Relaxed structures from a DFT study of C on O's site next to Ga on Al's site in Al2O3 (R-3c)

They can include metastable forms and reference structures, such as a clean host or a free molecule. Learned potentials proposed many of the starting structures, and made any amorphous part.

A periodic cell (Al75CGaO113, charge -1, net moment 1 μB), relaxed in DD-r2SCAN (32.2% exact exchange):
190
Lattice="4.7188 10.8976 -4.2966 7.0782 -9.5354 -4.2966 -11.797 -1.3622 -4.2966" pbc="T T T"
O -0.723 -1.465 -11.813
O 1.638 0.109 -11.809
O -0.924 1.371 -11.802
Al -0.001 0.006 -10.978
Al 0.009 -2.718 -10.503
Al -2.356 1.366 -10.499
Al 2.358 1.362 -10.513
O -1.644 -5.323 -9.66
O 0.915 -4.086 -9.667
O -1.63 -2.824 -9.666
O 3.083 -2.833 -9.668
O -3.989 -1.25 -9.67
O 0.724 -1.25 -9.667
O 5.442 -1.253 -9.669
O -1.445 0 -9.668
O 3.276 -0.003 -9.681
O 5.444 1.25 -9.682
O -3.988 1.253 -9.665
O 0.722 1.252 -9.671
O -1.639 2.839 -9.662
O 3.082 2.835 -9.679
O -3.802 4.088 -9.664
O 0.912 4.087 -9.664
O -1.64 5.344 -9.655
O -3.811 -4.064 -9.643
Al -4.733 -5.427 -8.807
Al -0.008 -5.45 -8.837
Al -2.356 -1.357 -8.829
Al 2.362 -1.358 -8.832
Al 7.079 -1.37 -8.828
Al -4.714 2.723 -8.829
Al 0.001 2.724 -8.824
Al 4.716 2.719 -8.847
Al -2.362 6.813 -8.825
Al -2.363 -4.087 -8.352
Al 2.354 -4.087 -8.355
Al -4.717 0 -8.354
Al 0.006 0.005 -8.351
Al 4.721 -0.004 -8.364
Al 9.437 0.004 -8.356
Al 2.364 4.082 -8.356
Al -4.725 8.179 -8.353
Al -4.723 -8.156 -8.339
Al -2.355 4.088 -8.347
O 4.009 1.465 -7.554
O 4.02 3.989 -7.562
O -0.918 -9.535 -7.529
O -3.084 -8.282 -7.512
O -5.457 -6.694 -7.489
O -0.727 -6.699 -7.523
O -3.278 -5.433 -7.496
O 1.441 -5.448 -7.52
O -5.452 -4.194 -7.509
O -0.723 -4.195 -7.52
O 3.979 -4.189 -7.513
O -3.077 -2.613 -7.513
O 1.632 -2.616 -7.522
O 6.356 -2.613 -7.517
O -5.605 -1.38 -7.524
O -0.912 -1.36 -7.52
O 3.808 -1.368 -7.528
O 8.523 -1.339 -7.512
O -3.082 -0.111 -7.52
O 1.65 -0.115 -7.536
O 6.355 -0.111 -7.522
O -5.43 1.477 -7.518
O -0.739 1.476 -7.54
O 8.715 1.475 -7.519
O -3.267 2.726 -7.514
O 1.441 2.724 -7.538
O 6.177 2.718 -7.531
O -5.421 3.987 -7.522
O -0.724 3.979 -7.513
O 8.708 3.979 -7.515
O -7.786 5.578 -7.516
O -3.08 5.561 -7.514
O 1.639 5.555 -7.52
O -5.625 6.815 -7.511
O -0.915 6.809 -7.515
O -3.084 8.064 -7.524
Al -7.085 -6.81 -6.672
Al -2.364 -6.807 -6.683
Al 2.353 -6.813 -6.687
Al -4.714 -2.729 -6.679
Al -0.003 -2.726 -6.682
Al 4.719 -2.722 -6.684
Al 9.448 -2.689 -6.677
Al -7.087 1.388 -6.69
Al -2.356 1.361 -6.682
Al 2.373 1.374 -6.673
Al 7.085 1.357 -6.683
Al 0.004 5.445 -6.669
Al 4.719 5.444 -6.688
Al -4.712 5.453 -6.678
Al -2.363 9.537 -6.689
Al 2.357 -9.537 -6.211
Al -4.725 -5.452 -6.195
Al -0.003 -5.451 -6.212
Al 4.708 -5.437 -6.205
Al -7.069 -1.358 -6.21
Al -2.364 -1.367 -6.208
Al 2.353 -1.361 -6.213
Al 7.078 -1.361 -6.206
Al -4.715 2.727 -6.207
Al 0.007 2.721 -6.199
Al 4.749 2.727 -6.241
Al -9.511 2.775 -6.228
Al -2.354 6.808 -6.202
Al 2.36 6.802 -6.201
Al 7.077 6.802 -6.208
O 0.863 1.3 -5.467
O 3.134 2.65 -5.501
O 3.082 -8.065 -5.372
O 0.917 -6.815 -5.383
O 5.608 -6.808 -5.36
O -1.639 -5.558 -5.375
O 3.077 -5.558 -5.37
O -8.716 -3.982 -5.369
O -4.002 -3.977 -5.364
O 0.719 -3.984 -5.372
O 5.428 -3.966 -5.359
O -6.167 -2.724 -5.368
O -1.453 -2.733 -5.376
O 3.264 -2.723 -5.369
O -8.724 -1.469 -5.382
O -3.998 -1.476 -5.368
O 0.712 -1.489 -5.379
O 5.441 -1.471 -5.372
O -6.352 0.113 -5.363
O -1.655 0.101 -5.375
O 3.103 0.094 -5.391
O -8.531 1.376 -5.384
O -3.808 1.361 -5.369
O 5.651 1.361 -5.383
O -6.347 2.618 -5.365
O -1.637 2.611 -5.364
O -3.993 4.199 -5.367
O 0.732 4.204 -5.371
O 5.468 4.203 -5.393
O -1.446 5.449 -5.366
O 3.292 5.454 -5.379
O 0.721 6.706 -5.377
O 5.448 6.706 -5.368
O 3.076 8.277 -5.363
O 0.906 9.532 -5.372
O 7.767 -5.525 -5.286
Al -9.452 0.013 -4.552
Al 4.715 -8.176 -4.528
Al -2.362 -4.091 -4.531
Al 2.353 -4.088 -4.533
Al -4.725 -0.002 -4.534
Al -0.019 -0.01 -4.542
Al 4.731 0.005 -4.54
Al 2.433 4.047 -4.535
Al -2.355 4.089 -4.525
Al 4.715 8.173 -4.527
Al 2.36 -6.812 -4.064
Al -4.722 -2.728 -4.056
Al -0.006 -2.73 -4.058
Al 4.709 -2.721 -4.058
Al -7.084 1.362 -4.07
Al -2.373 1.355 -4.058
Al 4.742 5.468 -4.064
Ga 2.339 1.33 -3.98
Al 0.027 5.431 -4.04
O 1.639 -5.344 -3.226
O -0.915 -4.091 -3.224
O 3.802 -4.087 -3.218
O 1.632 -2.859 -3.219
O -3.09 -2.843 -3.221
O -5.447 -1.258 -3.225
O -0.758 -1.285 -3.224
O 3.993 -1.257 -3.22
O 1.385 -0.13 -3.218
O -3.29 -0.008 -3.222
O -0.774 1.202 -3.206
O 4.096 1.23 -3.218
O -5.447 1.251 -3.223
O -3.094 2.832 -3.223
C 1.593 2.844 -3.23
O -0.954 4.105 -3.204
O 3.882 4.134 -3.23
O 1.642 5.441 -3.214
Al -2.374 -1.372 -2.385
Al 2.358 -1.395 -2.376
Al -0.057 2.697 -2.353
Al -0.012 -0.022 -1.909
O 0.908 -1.378 -1.057
O -1.649 -0.121 -1.065
O 0.681 1.439 -1.021

A periodic cell (Al75CGaO113, charge -2), relaxed in DD-r2SCAN (32.2% exact exchange):
190
Lattice="4.7188 10.8976 -4.2966 7.0782 -9.5354 -4.2966 -11.797 -1.3622 -4.2966" pbc="T T T"
O 1.593 0.12 -11.855
O -0.731 -1.475 -11.814
O -0.907 1.374 -11.816
Al 0.001 0 -10.982
Al 4.719 -0.005 -10.784
Al 0.006 -2.721 -10.496
Al -2.337 1.385 -10.507
Al 2.36 1.358 -10.519
O 3.182 0 -9.776
O 5.476 1.334 -9.79
O -1.601 -5.359 -9.671
O 0.91 -4.094 -9.669
O 3.076 -2.85 -9.676
O -1.626 -2.836 -9.659
O 0.72 -1.249 -9.668
O -1.427 0.019 -9.664
O -3.978 1.301 -9.672
O 0.715 1.265 -9.675
O -1.632 2.848 -9.671
O -3.806 4.097 -9.674
O 0.915 4.086 -9.666
O -1.642 5.34 -9.681
O -3.719 -4.186 -9.648
O -3.9 -1.126 -9.644
O 3.082 2.821 -9.642
Al 2.422 -1.3 -8.876
Al -4.742 -5.463 -8.826
Al 0.013 -5.462 -8.825
Al -2.317 -1.346 -8.815
Al 6.988 -1.341 -8.826
Al 4.744 2.601 -8.838
Al -4.713 2.745 -8.829
Al 0.004 2.727 -8.836
Al -2.365 6.817 -8.827
Al -4.715 -8.174 -8.361
Al -2.352 -4.11 -8.352
Al 2.349 -4.067 -8.354
Al -4.695 0.017 -8.35
Al 0.016 0.002 -8.363
Al 9.42 -0.017 -8.357
Al -2.353 4.093 -8.368
Al 2.381 4.072 -8.356
Al -4.705 8.186 -8.329
O 6.334 -2.677 -7.65
O 3.699 -1.428 -7.551
O 6.438 0.025 -7.609
O -0.902 6.773 -7.575
O -0.931 -9.533 -7.531
O -3.088 -8.274 -7.517
O -5.441 -6.708 -7.52
O -0.719 -6.713 -7.509
O -3.266 -5.465 -7.503
O 1.443 -5.45 -7.518
O -5.441 -4.202 -7.53
O -0.732 -4.213 -7.512
O 3.987 -4.223 -7.532
O -3.088 -2.613 -7.534
O 1.585 -2.633 -7.521
O -0.916 -1.36 -7.516
O 8.541 -1.378 -7.513
O -5.619 -1.311 -7.46
O -3.066 -0.094 -7.498
O 1.615 -0.102 -7.51
O -5.437 1.483 -7.52
O -0.722 1.474 -7.52
O 8.752 1.496 -7.525
O -3.267 2.732 -7.521
O 1.446 2.723 -7.516
O 6.169 2.743 -7.511
O -5.438 3.983 -7.52
O -0.715 3.969 -7.533
O 3.997 3.963 -7.5
O 8.716 3.99 -7.528
O -3.087 5.546 -7.531
O 1.646 5.546 -7.531
O -7.794 5.557 -7.518
O -5.637 6.815 -7.514
O -3.078 8.05 -7.531
O 4.009 1.435 -7.41
Al 4.802 -0.155 -6.996
Al -7.086 -6.785 -6.702
Al -2.356 -6.82 -6.67
Al 2.354 -6.822 -6.685
Al 4.765 -2.775 -6.706
Al -4.727 -2.726 -6.686
Al -0.02 -2.743 -6.681
Al 9.446 -2.735 -6.692
Al -7.075 1.37 -6.666
Al -2.354 1.37 -6.678
Al 2.318 1.363 -6.668
Al 7.138 1.416 -6.694
Al -4.712 5.454 -6.677
Al 0.004 5.455 -6.701
Al 4.717 5.453 -6.683
Al 2.359 -9.548 -6.218
Al 0.002 -5.472 -6.194
Al 4.709 -5.471 -6.217
Al -4.718 -5.445 -6.212
Al -2.367 -1.358 -6.202
Al 2.321 -1.425 -6.215
Al -9.436 2.724 -6.202
Al -4.716 2.723 -6.205
Al -0.01 2.733 -6.213
Al 4.707 2.765 -6.194
Al -2.35 6.809 -6.223
Al 2.352 6.812 -6.205
Al 7.08 6.824 -6.211
Al -7.089 -1.367 -6.147
Ga 7.117 -1.36 -6.035
C 5.34 -1.353 -5.513
O -1.588 8.21 -5.48
O 3.096 -8.066 -5.378
O 0.911 -6.824 -5.363
O 5.635 -6.823 -5.379
O -1.634 -5.568 -5.364
O 3.072 -5.576 -5.375
O 7.801 -5.567 -5.369
O -8.728 -3.977 -5.359
O -3.991 -3.976 -5.383
O 0.695 -3.994 -5.355
O 5.442 -4.042 -5.384
O 3.176 -2.782 -5.365
O -6.159 -2.728 -5.37
O -1.459 -2.73 -5.375
O -8.73 -1.465 -5.353
O -3.989 -1.474 -5.37
O 0.697 -1.48 -5.364
O -6.362 0.118 -5.365
O -1.633 0.109 -5.366
O 3.038 0.123 -5.382
O -8.527 1.367 -5.372
O -3.8 1.357 -5.379
O 0.889 1.375 -5.362
O 5.634 1.414 -5.372
O -6.351 2.612 -5.376
O -1.641 2.609 -5.377
O -4.002 4.187 -5.373
O 0.732 4.188 -5.381
O 5.444 4.217 -5.362
O -1.45 5.403 -5.425
O 3.276 5.451 -5.37
O 0.733 6.689 -5.399
O 5.442 6.705 -5.368
O 3.093 8.277 -5.374
O 0.937 9.527 -5.382
O 3.069 2.626 -5.349
Al 4.722 -8.176 -4.539
Al -2.37 -4.095 -4.534
Al 2.344 -4.108 -4.524
Al -9.434 0.004 -4.521
Al -4.723 -0.007 -4.525
Al -0.006 -0.003 -4.528
Al -2.363 4.088 -4.543
Al 2.36 4.094 -4.526
Al 4.721 8.18 -4.529
Al 4.716 0.016 -4.405
Al 2.348 -6.817 -4.074
Al -0.008 -2.729 -4.056
Al 4.694 -2.646 -4.139
Al -2.362 1.358 -4.06
Al 2.345 1.372 -4.056
Al 0.006 5.44 -4.103
Al 4.722 5.454 -4.058
Al -4.732 -2.717 -4.046
Al -7.076 1.338 -4.034
O -5.412 1.277 -3.27
O 1.633 -5.34 -3.22
O -0.918 -4.09 -3.221
O 3.799 -4.066 -3.231
O -3.079 -2.841 -3.231
O 1.612 -2.834 -3.202
O -0.73 -1.255 -3.222
O -5.431 -1.244 -3.239
O -3.259 -0.001 -3.227
O 1.437 0.003 -3.222
O -0.726 1.25 -3.222
O 3.98 1.268 -3.206
O -3.082 2.825 -3.226
O 1.633 2.835 -3.216
O -0.91 4.068 -3.246
O 3.813 4.086 -3.224
O 1.646 5.325 -3.232
O 3.964 -1.232 -3.143
Al -2.366 -1.367 -2.38
Al 2.34 -1.363 -2.36
Al -0.003 2.726 -2.388
Al -0.004 0.003 -1.906
O 0.906 -1.36 -1.074
O -1.628 -0.111 -1.074
O 0.724 1.477 -1.081

A periodic cell (Al75CGaO113, net moment 2 μB), relaxed in r2SCAN:
190
Lattice="4.7594 10.9914 -4.332 7.1392 -9.6175 -4.332 -11.8986 -1.3739 -4.332" pbc="T T T"
O -0.731 -1.488 -11.911
O 1.649 0.112 -11.914
O -0.928 1.378 -11.901
Al -0.002 -0.002 -11.07
Al 0.002 -2.747 -10.587
Al -2.378 1.376 -10.579
Al 2.38 1.374 -10.591
O -4.02 -1.266 -9.753
O 0.73 -1.264 -9.751
O 5.492 -1.267 -9.75
O 3.305 -0.004 -9.76
O 0.729 1.262 -9.751
O 5.492 1.259 -9.76
O 3.109 2.861 -9.757
O -1.652 -5.375 -9.737
O -3.837 -4.119 -9.74
O 0.92 -4.122 -9.747
O -1.648 -2.859 -9.747
O 3.108 -2.86 -9.749
O -1.456 -0.002 -9.748
O -4.024 1.262 -9.743
O -1.653 2.863 -9.74
O -3.839 4.123 -9.741
O 0.921 4.124 -9.745
O -1.656 5.389 -9.733
Al -4.78 -5.47 -8.875
Al 0.002 -5.494 -8.901
Al -2.375 -1.374 -8.905
Al 2.382 -1.371 -8.913
Al 7.141 -1.383 -8.907
Al -4.756 2.745 -8.904
Al 0.002 2.748 -8.906
Al 4.759 2.743 -8.925
Al -2.382 6.872 -8.9
Al -4.765 -8.227 -8.375
Al -2.38 -4.118 -8.414
Al 2.374 -4.119 -8.423
Al -4.751 0.001 -8.422
Al 0.003 0.002 -8.422
Al 4.766 -0.006 -8.433
Al 9.52 -0.002 -8.425
Al -2.377 4.124 -8.413
Al 2.385 4.122 -8.427
Al -4.765 8.244 -8.42
O -0.926 -9.617 -7.589
O -3.109 -8.353 -7.572
O -0.733 -6.759 -7.587
O -3.304 -5.483 -7.564
O 1.454 -5.496 -7.584
O -5.496 -4.23 -7.572
O -0.728 -4.232 -7.58
O 4.014 -4.224 -7.576
O -3.102 -2.636 -7.577
O 1.647 -2.637 -7.584
O 6.415 -2.643 -7.581
O -5.648 -1.393 -7.588
O -0.92 -1.372 -7.582
O 3.843 -1.381 -7.592
O 8.601 -1.378 -7.583
O -3.105 -0.111 -7.581
O 1.663 -0.116 -7.599
O 6.416 -0.117 -7.587
O -5.481 1.489 -7.58
O -0.741 1.489 -7.597
O 4.044 1.481 -7.616
O 8.792 1.482 -7.581
O 6.229 2.742 -7.59
O -3.301 2.752 -7.576
O 1.455 2.75 -7.602
O -5.49 4.011 -7.579
O -0.728 4.013 -7.574
O 4.051 4.024 -7.615
O 8.782 4.01 -7.572
O -7.867 5.602 -7.581
O -3.11 5.607 -7.575
O 1.654 5.604 -7.579
O -5.682 6.867 -7.578
O -0.922 6.87 -7.576
O -3.111 8.132 -7.586
O -5.504 -6.75 -7.548
Al 2.391 1.383 -6.762
Al 4.764 5.499 -6.753
Al -7.15 -6.869 -6.726
Al -2.381 -6.864 -6.737
Al 2.372 -6.873 -6.741
Al -4.749 -2.752 -6.736
Al -0.002 -2.747 -6.739
Al 4.762 -2.743 -6.741
Al 9.524 -2.74 -6.737
Al -7.136 1.385 -6.739
Al -2.38 1.374 -6.74
Al 7.149 1.365 -6.741
Al -4.76 5.496 -6.737
Al 0.001 5.497 -6.737
Al -2.381 9.617 -6.747
Al 2.381 -9.62 -6.258
Al -0.001 -5.494 -6.256
Al -7.125 -1.377 -6.255
Al -2.38 -1.372 -6.256
Al 2.377 -1.38 -6.269
Al 7.147 -1.378 -6.26
Al -4.758 2.748 -6.256
Al -0.003 2.74 -6.263
Al 4.795 2.748 -6.294
Al -2.378 6.866 -6.253
Al 2.38 6.878 -6.264
Al 7.137 6.864 -6.254
Al -4.766 -5.497 -6.239
Al 4.723 -5.47 -6.249
Al -9.572 2.791 -6.196
O 3.155 0.092 -5.454
O 0.889 1.329 -5.499
O 3.152 2.672 -5.537
O 3.106 -8.133 -5.414
O 0.922 -6.873 -5.425
O 5.642 -6.851 -5.387
O -1.652 -5.604 -5.419
O 3.093 -5.602 -5.411
O -8.792 -4.013 -5.413
O -4.032 -4.01 -5.409
O 0.725 -4.012 -5.415
O 5.474 -4.003 -5.402
O -6.216 -2.749 -5.412
O -1.461 -2.748 -5.418
O 3.296 -2.746 -5.413
O -8.795 -1.48 -5.428
O -4.029 -1.486 -5.412
O 0.727 -1.491 -5.422
O 5.499 -1.493 -5.42
O -6.409 0.114 -5.406
O -1.66 0.112 -5.414
O -8.616 1.379 -5.427
O -3.84 1.375 -5.413
O 5.701 1.37 -5.429
O -6.417 2.639 -5.42
O -1.651 2.638 -5.409
O -4.033 4.234 -5.412
O 0.742 4.218 -5.406
O 5.498 4.236 -5.424
O -1.453 5.49 -5.411
O 3.317 5.512 -5.432
O 0.735 6.749 -5.413
O 5.491 6.759 -5.414
O 3.108 8.354 -5.413
O 0.921 9.613 -5.416
O 7.829 -5.578 -5.335
Al 2.443 4.119 -4.653
Al 4.748 -8.249 -4.561
Al -2.378 -4.121 -4.576
Al 2.37 -4.118 -4.569
Al -9.531 0 -4.577
Al -4.76 -0.001 -4.573
Al -0.006 -0.001 -4.584
Al 4.802 -0.012 -4.583
Al -2.385 4.123 -4.568
Al 4.758 8.242 -4.572
Al 2.379 -6.869 -4.092
Al -4.761 -2.748 -4.088
Al -0.004 -2.743 -4.091
Al 4.748 -2.749 -4.088
Ga 2.437 1.32 -4.08
Al -7.14 1.371 -4.09
Al -2.386 1.375 -4.089
Al 0.006 5.48 -4.081
Al 4.77 5.5 -4.097
O -0.923 -4.118 -3.254
O -5.489 -1.265 -3.251
O -0.751 -1.271 -3.252
O 4.032 -1.264 -3.25
O -5.491 1.263 -3.251
O 3.828 4.11 -3.269
O 1.652 -5.387 -3.25
O 3.833 -4.122 -3.242
O -3.113 -2.861 -3.247
O 1.646 -2.872 -3.245
O 1.417 -0.088 -3.247
O -3.308 0.001 -3.247
O 4.147 1.239 -3.247
O -0.748 1.259 -3.233
C 1.59 2.79 -3.236
O -3.119 2.862 -3.246
O -0.961 4.144 -3.226
O 1.652 5.382 -3.24
Al -2.387 -1.373 -2.408
Al 2.382 -1.397 -2.399
Al -0.114 2.775 -2.316
Al -0.007 -0.007 -1.924
O 0.918 -1.38 -1.072
O -1.657 -0.111 -1.078
O 0.699 1.481 -1.053

A periodic cell (Al75CGaO113, charge -1, net moment 1 μB), relaxed in r2SCAN:
190
Lattice="4.7594 10.9914 -4.332 7.1392 -9.6175 -4.332 -11.8986 -1.3739 -4.332" pbc="T T T"
O -0.729 -1.478 -11.91
O 1.652 0.11 -11.907
O -0.931 1.383 -11.9
Al -0.001 0.006 -11.07
Al 0.009 -2.741 -10.587
Al -2.376 1.378 -10.584
Al 2.378 1.374 -10.597
O 3.304 -0.003 -9.76
O 0.729 1.263 -9.751
O 5.49 1.261 -9.761
O 3.108 2.859 -9.759
O -1.658 -5.37 -9.74
O -3.844 -4.099 -9.722
O 0.922 -4.122 -9.746
O 3.11 -2.857 -9.747
O -1.645 -2.849 -9.745
O -4.023 -1.261 -9.749
O 0.73 -1.261 -9.747
O 5.489 -1.264 -9.748
O -1.457 0 -9.748
O -4.022 1.264 -9.745
O -1.653 2.864 -9.741
O -3.834 4.123 -9.744
O 0.919 4.122 -9.744
O -1.655 5.39 -9.734
Al -4.774 -5.474 -8.882
Al -0.008 -5.497 -8.912
Al -2.376 -1.369 -8.904
Al 2.382 -1.369 -8.907
Al 7.139 -1.381 -8.902
Al -4.754 2.746 -8.904
Al 0.001 2.747 -8.899
Al 4.757 2.743 -8.922
Al -2.382 6.872 -8.899
Al -4.763 -8.226 -8.408
Al -2.383 -4.122 -8.419
Al 2.375 -4.122 -8.421
Al -4.757 0 -8.421
Al 0.006 0.005 -8.418
Al 4.762 -0.003 -8.43
Al 9.518 0.004 -8.423
Al -2.375 4.124 -8.414
Al 2.384 4.117 -8.422
Al -4.766 8.25 -8.419
O -0.926 -9.617 -7.591
O -3.11 -8.354 -7.574
O -5.504 -6.752 -7.552
O -0.734 -6.757 -7.586
O -3.306 -5.48 -7.557
O 1.454 -5.495 -7.582
O -5.499 -4.231 -7.571
O -0.729 -4.232 -7.582
O 4.014 -4.225 -7.575
O -3.103 -2.636 -7.575
O 1.647 -2.639 -7.583
O 6.41 -2.635 -7.579
O -5.654 -1.392 -7.586
O -0.92 -1.372 -7.582
O 3.841 -1.38 -7.589
O 8.596 -1.351 -7.573
O -3.109 -0.112 -7.582
O 1.664 -0.116 -7.597
O 6.41 -0.112 -7.584
O -5.476 1.49 -7.58
O -0.746 1.489 -7.603
O 4.043 1.478 -7.616
O 8.79 1.488 -7.581
O 1.453 2.748 -7.599
O 6.23 2.741 -7.593
O -3.295 2.75 -7.576
O -5.467 4.021 -7.584
O -0.73 4.013 -7.575
O 4.055 4.024 -7.625
O 8.784 4.013 -7.577
O -7.854 5.626 -7.578
O -3.107 5.609 -7.576
O 1.653 5.603 -7.581
O -5.674 6.874 -7.572
O -0.923 6.868 -7.577
O -3.11 8.133 -7.586
Al -7.146 -6.869 -6.73
Al -2.384 -6.866 -6.74
Al 2.374 -6.872 -6.744
Al -4.755 -2.752 -6.737
Al -0.003 -2.749 -6.739
Al 4.759 -2.745 -6.741
Al 9.529 -2.713 -6.734
Al -7.146 1.401 -6.747
Al -2.376 1.372 -6.739
Al 2.393 1.387 -6.724
Al 7.147 1.368 -6.739
Al -4.753 5.499 -6.735
Al 0.003 5.493 -6.726
Al 4.76 5.49 -6.746
Al -2.384 9.619 -6.746
Al 2.378 -9.619 -6.26
Al -0.003 -5.498 -6.261
Al 4.75 -5.484 -6.254
Al -7.13 -1.37 -6.258
Al -2.384 -1.379 -6.257
Al 2.373 -1.373 -6.262
Al 7.138 -1.373 -6.254
Al -9.594 2.798 -6.28
Al -4.755 2.75 -6.256
Al 4.791 2.751 -6.291
Al -2.375 6.867 -6.251
Al 7.138 6.86 -6.257
Al -4.765 -5.499 -6.244
Al 0.006 2.746 -6.248
Al 2.381 6.86 -6.249
O 0.868 1.312 -5.514
O 3.162 2.675 -5.549
O 3.109 -8.135 -5.416
O 0.925 -6.874 -5.427
O 5.658 -6.867 -5.405
O -1.653 -5.606 -5.42
O 3.104 -5.606 -5.414
O -8.791 -4.016 -5.413
O -4.036 -4.011 -5.408
O 0.725 -4.019 -5.416
O 5.475 -4 -5.404
O -1.465 -2.757 -5.42
O -6.22 -2.748 -5.412
O 3.292 -2.746 -5.413
O -8.799 -1.482 -5.427
O -4.032 -1.489 -5.412
O 0.718 -1.502 -5.423
O 5.487 -1.483 -5.416
O -6.407 0.114 -5.406
O -1.669 0.102 -5.42
O 3.129 0.096 -5.436
O -8.605 1.387 -5.43
O -3.841 1.373 -5.414
O 5.7 1.373 -5.427
O -6.402 2.641 -5.409
O -1.652 2.634 -5.409
O -4.028 4.235 -5.411
O 0.738 4.239 -5.414
O 5.515 4.239 -5.438
O -1.458 5.496 -5.41
O 3.32 5.5 -5.422
O 0.727 6.763 -5.42
O 5.495 6.763 -5.412
O 3.102 8.348 -5.407
O 0.914 9.614 -5.416
O 7.834 -5.572 -5.33
Al 4.756 -8.246 -4.567
Al -2.382 -4.127 -4.57
Al 2.374 -4.123 -4.573
Al -9.533 0.012 -4.592
Al -4.765 -0.002 -4.573
Al -0.018 -0.009 -4.582
Al 4.769 0.006 -4.579
Al -2.375 4.124 -4.565
Al 2.454 4.079 -4.574
Al 4.755 8.243 -4.566
Al 2.381 -6.871 -4.095
Al -4.763 -2.752 -4.087
Al -0.006 -2.753 -4.089
Al 4.749 -2.744 -4.09
Al -7.144 1.374 -4.1
Al -2.394 1.366 -4.089
Al 0.027 5.479 -4.072
Al 4.783 5.515 -4.096
Ga 2.355 1.347 -3.999
O 1.653 -5.39 -3.253
O -0.923 -4.126 -3.251
O -5.494 -1.269 -3.251
C 1.606 2.874 -3.258
O 3.916 4.168 -3.257
O 3.835 -4.122 -3.245
O -3.116 -2.868 -3.247
O 1.646 -2.884 -3.246
O -0.765 -1.297 -3.25
O 4.027 -1.267 -3.246
O 1.394 -0.134 -3.243
O -3.319 -0.008 -3.249
O -0.78 1.212 -3.234
O 4.136 1.241 -3.243
O -5.494 1.262 -3.249
O -3.12 2.857 -3.249
O -0.961 4.14 -3.231
O 1.655 5.488 -3.239
Al -2.395 -1.385 -2.407
Al 2.379 -1.407 -2.398
Al -0.056 2.72 -2.377
Al -0.013 -0.024 -1.923
O 0.916 -1.391 -1.065
O -1.663 -0.122 -1.074
O 0.689 1.452 -1.032
